{"compound": "C (carbon)", "space_group": "No. 139", "method": "LDA (VWN)", "D(E) averaged from about 0.2 eV below to about 0.2 eV above EF [states/eV per atom]": 0.435, "Fermi-surface average of vF [10⁵ m/s]": 7.461}
{"compound": "diyttrium carbide electride", "space_group": "No. 166", "method": "HSE06 hybrid DFT", "D(E) averaged from about 0.2 eV below to about 0.2 eV above EF [states/eV per atom]": 0.463, "Fermi-surface average of vF [10⁵ m/s]": 3.973}
{"compound": "W₂Mo", "space_group": "No. 63", "method": "DFT (PBEsol)", "D(E) averaged from about 0.2 eV below to about 0.2 eV above EF [states/eV per atom]": 0.508}
{"compound": "Mn2B3", "space_group": "P63/mmc", "method": "r2SCAN meta-GGA", "D(E) averaged from about 0.2 eV below to about 0.2 eV above EF [states/eV per atom]": 0.470}
{"compound": "Ti₂ZnN MAX phase", "method": "DFT (PBEsol)", "D(E) averaged from about 0.2 eV below to about 0.2 eV above EF [states/eV per atom]": 0.537}
{"compound": "PtSn₄", "space_group": "No. 68", "system": "ε_[100] = +1%, uniaxial", "method": "r2SCAN meta-GGA", "D(E) averaged from about 0.2 eV below to about 0.2 eV above EF [states/eV per atom]": 0.277, "strain energy Es [meV/atom]": 0.873, "longitudinal stress in uniaxial tension (+) or compression (−) [GPa]": 1.094}
{"compound": "IrNi5", "space_group": "P-62m", "system": "-0.75% biaxial strain in the (0001) plane", "method": "rMS-RPBEl", "D(E) averaged from about 0.2 eV below to about 0.2 eV above EF [states/eV per atom]": 1.290, "spin polarization around the Fermi energy [%]": -51.42, "largest local magnetic moment (spin contribution) [μB]": 0.783}
{"compound": "VIr₄Ni₃", "space_group": "No. 139", "method": "v2-sregTM", "D(E) averaged from about 0.2 eV below to about 0.2 eV above EF [states/eV per atom]": 1.087}
{"compound": "Ti₂Pd₃Au₄", "space_group": "No. 12", "system": "fixed Hf₂Pd₃Au₄ cell", "method": "DFT (PBEsol)", "D(E) averaged from about 0.2 eV below to about 0.2 eV above EF [states/eV per atom]": 0.467}
{"compound": "MnGeN2", "space_group": "P63/mmc", "method": "DFT (PBEsol)", "D(E) averaged from about 0.2 eV below to about 0.2 eV above EF [states/eV per atom]": 0.470, "spin polarization around the Fermi energy [%]": 24.26, "shear modulus (VRH average) [GPa]": 102.8, "isotropic Young's modulus in the Voigt–Reuss–Hill (VRH) scheme [GPa]": 258.4, "second-order elastic constant C11 [GPa]": 261.6, "second-order elastic constant C12 [GPa]": 78.68}
{"compound": "RuWPtAl", "space_group": "No. 216", "method": "SOGGA", "D(E) averaged from about 0.2 eV below to about 0.2 eV above EF [states/eV per atom]": 1.137, "Fermi-surface average of vF [10⁵ m/s]": 2.145}
{"compound": "VMoNi8", "space_group": "P4/m", "system": "+1.6% uniaxial strain along [100]", "method": "HSE06 hybrid DFT", "D(E) averaged from about 0.2 eV below to about 0.2 eV above EF [states/eV per atom]": 0.555, "strain energy Es [meV/atom]": 1.295, "longitudinal stress in uniaxial tension (+) or compression (−) [GPa]": 2.753}